Simulation summary

- neutral Sn atom interacting with a neutral Pt atom in vacuum, lowest electronic state found, spin-unrestricted: scalar-relativistic r²SCAN ⟨S²⟩ at 0.4 Å 0.00, ⟨S²⟩ at 0.45 Å 0.00, ⟨S²⟩ at 0.5 Å 2.01, ⟨S²⟩ at 0.6 Å 1.00, ⟨S²⟩ at 0.7 Å 2.01, ⟨S²⟩ at 0.8 Å 2.01
- freestanding HfO2 membrane with (-101) faces and 8 cation layers, derived from the monoclinic P21/c polymorph, 2×1 cell, bare: PBEsol on r²SCAN+rVV10 geometries (remark: not checked against measurements) specific surface energy (mean of both faces) 1.50 J/m^2, E_rel (reference: bulk monoclinic P21/c) 404.7 meV per cation, absolute electrostatic potential energy difference between the vacuum regions on either side of the slab 0.00 eV
- an extra Ir atom in amorphous W4N, relaxed from the largest voids, mean over sites: RPBE on r²SCAN geometries (remark: the same calculation in r2SCAN missed its lab check; a learned potential made the glass; single hops understate the barrier to diffusion) lowest barrier for a single hop 1.83 eV, solution energy at the easiest hop's saddle against bulk Ir 1.90 eV
- cubic Li2AuGe in No. 216, r2SCAN structure: HSE06 hybrid DFT average Fermi velocity 11.7 ×10⁵ m/s
- short-circuited Cu(001)/PbZr0.5Ti0.5O3(001)/Cu(001) capacitor with a tetragonal P4mm film, 17 cation planes thick, ending in (Zr,Ti)O2, ordered alloy, fcc Cu strained to fit the film, abrupt single-domain model, planes counted from the interface that the polarization points away from: r²SCAN+rVV10 (remark: not checked against measurements) average Bader charge of the cations in cation plane 1 2.39 e, average Bader charge of the cations in cation plane 2 1.41 e, average Bader charge of the cations in cation plane 3 2.47 e, average Bader charge of the cations in cation plane 4 1.40 e, average Bader charge of the cations in cation plane 5 2.47 e, average Bader charge of the cations in cation plane 6 1.40 e
- amorphous phase of In-Ga-Zn-O with 3:1:2 cation stoichiometry, O atom (bonded to 2 In and 1 Ga at 1.87 to 2.17 Å), defect-free, quenched sample 4: HSE06 on r²SCAN geometries (remark: such values missed their lab check; a learned potential made the glass) ¹⁷O C_Q 5.82 MHz
- neutral Co atom interacting with a neutral Sn atom in vacuum, lowest electronic state found, relative to the separate atoms: scalar-relativistic MP2 (remark: not checked against measurements) two-body interaction energy at 0.7 Å separation 630.8 eV, two-body interaction energy at 0.8 Å separation 384.8 eV, two-body interaction energy at 0.9 Å separation 244.1 eV, two-body interaction energy at 1 Å separation 155.8 eV, two-body interaction energy at 1.1 Å separation 99.08 eV
- amorphous indium gallium oxide with an atomic In:Ga ratio of 1:2, In atom (neighbours O at 2.12, 2.13, 2.15, 2.16 and 2.22 Å; nearest metal Ga at 3.15 Å; 4.81 Å from the defect) at an O vacancy (charge +1; the missing O was bonded to 2 Ga; nearest metals Ga at 1.7 Å, Ga at 1.9 Å, Ga at 2.6 Å, In at 3.3 Å and In at 3.6 Å): r2SCAN meta-GGA (remark: not checked against measurements; a learned potential made the glass; this method's Ga and In couplings were 30 to 70% too small in two measured radicals; the isotropic part lacks core polarization; this form is never the stable one in HSE06) A_iso(¹¹⁵In) 128 MHz, ¹¹⁵In hyperfine coupling tensor principal component (smallest in magnitude) 121 MHz, middle eigenvalue of the In-115 hyperfine matrix (ordered by magnitude) 122 MHz, largest-magnitude principal value of the ¹¹⁵In hyperfine tensor 141 MHz
- homoepitaxial Ru adatom at the A step of Ru(0001) (square microfacet, Sn in every third edge site): transition-state theory on RPBE with PBEsol's prefactor (remark: the same calculation in r2SCAN+rVV10 missed its lab check on barriers; the adatom is metastable, as it's lower once it enters or rearranges the surface; functionals disagree on its spin; the added element's arrangement is assumed) step-edge diffusion hop rate per path along the lower side of the step at 25 °C 1.1e-10 s⁻¹, step-edge diffusion hop rate per path along the lower side of the step at 100 °C 4.1e-06 s⁻¹, step-edge diffusion hop rate per path along the lower side of the step at 250 °C 0.69 s⁻¹, step-edge diffusion hop rate per path along the lower side of the step at 400 °C 540 s⁻¹
- sapphire (Al2O3), point defect Na_i, charge +1, no free-carrier scattering, 1e20 defects/cm³, averaged over directions: HSE06 (partly with r²SCAN force constants) + T-matrix and Boltzmann transport (remark: the same calculation in r2SCAN missed its lab check on dopants that give free carriers; the defect's scattering is probably a little low) lattice thermal conductivity at 300 K with a boundary scattering length of 20 nm 11.0 W/mK, lattice thermal conductivity at 300 K with a boundary scattering length of 100 nm 18.1 W/mK, lattice thermal conductivity at 300 K with a boundary scattering length of 1000 nm 27.1 W/mK
- gaseous HfCp(OH)3⁺, doublet, cation of: (cyclopentadienyl)trihydroxohafnium: ωB97X-D3(BJ) max. Hirshfeld spin on one OH ligand 0.04
- doubly H-occupied O vacancy in amorphous indium zinc oxide (In/Zn = 2/1): HSE06 (relaxed in HSE06) (remark: a learned potential made the glass; not checked against measurements; the RPA puts such levels lower in energy) site-to-site standard deviation of the +2/0 thermodynamic transition level 0.11 eV, SD of the (+2/0) CTL over sites, with any downhill hop taken in both charge states 0.17 eV
- otherwise H-covered 3C-SiC(001)-2×1, band of the Si-C stretch of CH bonded to C and Si (mixed with the motion of the slab's own bonds; 2 modes per cell) at the reacting site after the step C2H2(g) → C2H2* (at the two atoms of one dimer (bare Si and bare Si)), 1.5 nm² cell: DFT (PBEsol) (remark: not checked against measurements; the product may have lower forms; less sure, as it couples to atoms that were held; rough, from few k-points) in-plane infrared intensity Ix + Iy per cell 2.1 km/mol
- Mg in place of Al at the 180° domain wall on (10-10) in wurtzite AlN, the zigzag inversion boundary IDB*, at -2% biaxial strain across the polar axis, charge -1, one defect per 92 Å² of wall, wall moving held flat: LDA on r²SCAN+rVV10 geometries (remark: not checked against measurements; uncorrected for its images' field, which can attract the wall) barrier to the wall stepping through the defect in the more favorable direction 3.605 eV, activation energy of the single wall step that crosses the defect, taken in the harder direction 3.804 eV, overall activation energy for the domain wall to cross the defect, easier direction 3.820 eV, highest overall energy barrier for domain-wall motion past the defect in the harder direction 3.828 eV
- reaction SnCl3(OCH2CF3)(g) → SnCl2(OCH2CF3)(g) + Cl(g): PBE0-D3(BJ)//ωB97X-D3(BJ) (remark: not checked against measurements) BDE at 0 K 3.45 eV
- ligand dissociation Al(N(CH3)2)2Cl(ad) → Al(N(CH3)2)Cl(ad) + N(CH3)2(ad) on RuAl(100) (Al-terminated): optB88-vdW//rev-vdW-DF2 (remark: the same calculation in rev-vdW-DF2 missed its lab check) Ea from the adsorbed reactant 0.99 eV, ETS − E(gas-phase reactant) -2.27 eV
- gas-phase conversion of IrCl(CO)3 to Ir(CH3O)(CO)3 via protonolysis by CH3OH with release of HCl: collision-limit rate theory on ωB97M-V//ωB97X-D3(BJ) (remark: this method missed its lab check on rates; no saddle was found, and the real rate may be far lower) log10 of an upper limit on the reaction probability per collision at 100 °C in the high-pressure limit -13.7, log10 of an upper limit on the reaction probability per collision at 200 °C in the high-pressure limit -11.0, log10 of an upper limit on the reaction probability per collision at 300 °C in the high-pressure limit -9.2, log10 of an upper limit on the reaction probability per collision at 400 °C in the high-pressure limit -7.9
- single B-for-Ti substitution 1.3 Å deep in the Si-terminated C49-TiSi2(021) slab, axes a < c < b, B relaxes off the site: BEEF-vdW on rescaled rev-vdW-DF2 geometries (remark: the same calculation in rev-vdW-DF2 missed its lab check on pure metals; the real surface would probably be partly covered by its own adatoms; a host atom moved far off its site; metastable, as a structure with a displaced host atom lies lower) substitution energy of B for Ti (B referenced to gas-phase BH3 minus 3/2 H2, Ti to solid Ti) 2.43 eV
- (001) face of silicon (2×1 structure, rest of the surface covered with Cl), band of the bend of SeH bonded to Si (one mode per cell) at the reacting site after the step H2Se(g) → SeH* + H* (at the two atoms of one dimer (bare Si and bare Si)), 2.4 nm² cell: DFT (PBEsol) (remark: the product may have lower forms) vibrational frequency in the harmonic approximation 653 cm^-1
- amorphous In2O3, O atom (of a hydroxyl; neighbours In at 2.20 Å (which has 4 O), In at 2.50 Å (6 O), In at 2.52 Å (6 O); H at 0.993 Å; 0.99 Å from the defect) at interstitial H (charge -1; as a hydroxyl; nearest metals In at 2.3 Å, In at 2.6 Å, In at 2.7 Å, In at 2.8 Å and In at 3.0 Å): LAK on r²SCAN geometries (remark: such values missed their lab check; a learned potential made the glass; it may ionize in a larger cell; metals trap two of the electrons, and in HSE06 such forms are almost never as stable as charge +1; includes a lasting rearrangement of the glass; the sign means little, as η is near 1) ¹⁷O C_Q 4.48 MHz, asymmetry parameter of the nuclear quadrupole interaction 0.95
- an isolated pair of neutral Sc and Cu atoms, lowest electronic state found, relative to the separate atoms: scalar-relativistic PBE0 (remark: not checked against measurements) two-body interaction energy at 0.2 Å separation 11223.9 eV, two-body interaction energy at 0.25 Å separation 6836.8 eV, two-body interaction energy at 0.3 Å separation 4389.4 eV, two-body interaction energy at 0.35 Å separation 2971.1 eV, two-body interaction energy at 0.4 Å separation 2106.2 eV, two-body interaction energy at 0.45 Å separation 1537.7 eV
- Si-N cleavage reaction in silicon nitride wet etching by aqueous HF2⁻ (model cluster Si(NHSiH3)3-NH2), 3 further explicit waters, etchant at 1 mol/L, associative path: PBE0-D3(BJ)/SMD//B3LYP-D4 (remark: this method missed its lab check) ΔGRC relative to isolated reactants (T = 25 °C) 12.2 kJ/mol, activation free energy from the separated reactants to the first transition state (Si–F bond formation) at 25 °C 42.8 kJ/mol, ΔGIM relative to the sum of the isolated reactants (adduct intermediate, T = 25 °C) -23.4 kJ/mol, ΔG_TS2 relative to the free reactants (Si-N breaking, T = 25 °C) 6.2 kJ/mol, G(product complex) − G(separated reactants) at 25 °C -39.3 kJ/mol
- gas-phase reaction AlH2(N(CH3)2) → AlH2(CH3NCH2) + H: a collision-limit estimate on ωB97M-V//PBE0-D3(BJ) with Lindemann falloff (remark: not checked against measurements) log₁₀ kub (s⁻¹), upper bound at T = 300 °C and p(N2) = 100 Pa -16.9
- amorphous phase of In-Ga-Zn-O with 2:1:1 cation stoichiometry, O atom (bonded to 2 In, 1 Ga and 1 Zn; 3.55 Å from the defect) at interstitial H (charge -1; as a hydroxyl; nearest metals Zn at 2.5 Å, Ga at 2.8 Å, In at 2.8 Å, In at 3.0 Å and In at 3.0 Å): LAK on r²SCAN geometries (remark: such values missed their lab check; a learned potential made the glass; it may ionize in a larger cell; metals trap two of the electrons, and in HSE06 such forms are almost never as stable as charge +1) ¹⁷O C_Q -3.71 MHz